Simulation summary

- 211 MAX phase Nb2AlC: PET-OMat-S (machine-learned potential) formation energy -0.53 eV per atom
- B3 N2 P1 [R32, rhombohedral]: SCAN0 calculated band gap 3.60 eV
- V1 Zn3 [Fm-3m, cubic]: HISS (remark: doubtful: differences from other cells or methods may come from unequal k-meshes, smearings or other settings) largest spin moment on one atom 2.499 μB
- Br1 Cd1 H1 O1 [P63mc, hexagonal], +4.5% equibiaxial strain in (0001): DFT-HSE06 calculated smallest direct gap 2.931 eV
- Ba1 Cd1 In1 Pd1 [R3m, rhombohedral]: GAM calculated band gap 0.00 eV
- Ba3 O1 Zn1 [Pm-3m, cubic]: DFT-r2SCAN (remark: without LO-TO splitting) highest zone-center phonon frequency 157 cm⁻¹
- As1 Lu1 O1 Zn1 [P4/nmm, tetragonal]: DFT-PBEsol (remark: doubtful: two programs disagree under PBEsol) lattice thermal conductivity along the c axis at 300 K 2.205 W/(m K)
- Pd1 S3 Si1 [C2/m, monoclinic]: DFT (LDA) mean electron effective mass 0.49 electron masses
- Hf1 N6 Ti5 [P-3m1, trigonal]: DFT-HSE06 formation energy -1.80 eV per atom
- Cd5 S2 Te4 Zn1 [P3m1, trigonal]: PET-MAD-S 1.6 (machine-learned potential) elastic constant C44 12.81 GPa, Poisson's ratio (Hill average) 0.340, longitudinal speed of sound in a polycrystal 3.484 km/s, transverse speed of sound in a polycrystal 1.714 km/s, elastic Debye temperature 183.2 K
- ordered AlP0.5As0.5 [P-4m2, tetragonal], -3% equibiaxial strain in (110): TASK calculated smallest direct gap 2.082 eV
- Hg2 Mg1 S4 Zn1 [R3m, rhombohedral]: PBEsol+D3(BJ) mean electron effective mass 0.10 electron masses
- Ag1 Ge1 P1 [R3m, rhombohedral]: DFT-r2SCAN hole mass (harmonic mean over directions) 0.274 m_e
- InBiS3 [Cmc21]: rVV10 volume 25.9 Å³ per atom
- 3R-tantalum diselenide, under 2 GPa: rVV10 (remark: without LO-TO splitting) highest zone-center phonon frequency 241 cm⁻¹
- K2BaTa2O7 [I4/mmm], at 4 GPa: TPSSh calculated smallest direct gap 3.377 eV